Ti3InC2 (P63/mmc)
functional: r2SCAN
ρ$_{ph}$(300 K) along the best-conducting direction (r2SCAN, SOC-corrected where applicable): 10.68 μΩ cm